DFT results

Within LDA, MnB₂ (P6/mmm) (at 15 GPa) is found to have a total magnetic moment per atom of 0.00 Bohr magnetons per atom. In experiments on MnB2 (AlB2 type, P6/mmm) at ambient pressure, the saturation moment per atom is 0.0633 μB.
CaV₂O₆ (C2/m) was studied in PBE, where its low-frequency dielectric constant equals 11.6. Measurements on it find a static permittivity of 10.2 (ceramic, microwave frequency).
Within PBEsol, MgZn₃O₄ (Cm) (+0.5% [001] uniaxial strain) is found to have a hole effective mass (harmonic mean over directions) of 0.617 m₀, an E(ε) − E(0) of 0.087 meV per atom and a tension-positive uniaxial stress of 0.572 GPa.
Co₂Au₃In₃ (P3m1) (+3% [0001] uniaxial strain, lateral dimensions fixed) was studied in rVV10, where its computed band gap equals 0.00 eV.
Within PBEsol, a 2D slab of MoSeTe is found to have a computed minimum direct energy gap of 1.249 eV.
Ga5AlP6 (Cm) was studied in PBE0@PBE, where its computed minimum direct energy gap equals 3.252 eV.
Ta3W2C5 (R-3m) was studied in PBEsol, where its formation energy per atom equals -0.32 eV atom⁻¹.
colquiriite LiCaAlF₆ ((0001)-plane biaxial strain: +1.5%) was studied in PBEsol (remark: doubtful), where its hole effective mass (harmonic mean over directions) equals 7.468 m₀.
Within PBEsol, Ag2GaAlO4 (C2/m) (remark: doubtful: the gap is so narrow that the bands may be inverted) is found to have a m_e* of 0.25 m₀.
Within PBEsol, AgCu₃O₂ (Cmce) (+1% [100] uniaxial strain) (remark: doubtful) is found to have a b of 6.808 Å and a unit-cell parameter c of 8.441 Å.
Hf₃Si₃N₈ (R3) was studied in PET-OMAD-S (machine-learned potential), where its elastic stiffness constant C44 equals 82.66 GPa, its Voigt-Reuss-Hill Poisson ratio ν_VRH equals 0.302, its longitudinal wave velocity of the polycrystalline aggregate equals 5.727 km s⁻¹, its polycrystalline shear wave velocity equals 3.049 km s⁻¹ and its θ_D from the mean sound velocity equals 448.5 K.
Within PBE, Ge5STe4 (I4/mmm) is found to have a formation energy per atom of -0.06 eV atom⁻¹.
InAlSb₂ (P-4m2) was studied in r2SCAN, where its atomic volume equals 32.2 Å^3/atom.
Within MACE-MPA-0 (machine-learned potential), GaAl₂N₃ (Cmc2₁) ((001)-plane biaxial strain: -2.4%, cell clamped out of plane) is found to have an E(ε) − E(0) of 19.44 meV per atom and a ⟨σ_∥⟩ (tension positive) of -12.51 GPa.
Within SevenNet-0 (machine-learned potential), CoAl₂ (Cmmm) (at 10 GPa) is found to have an atomic volume of 12.0 Å^3/atom.
Within HSE06@PBE, a 2D slab of PbSn₃O₄ (remark: doubtful) is found to have an ionization potential (IP) of 5.90 eV.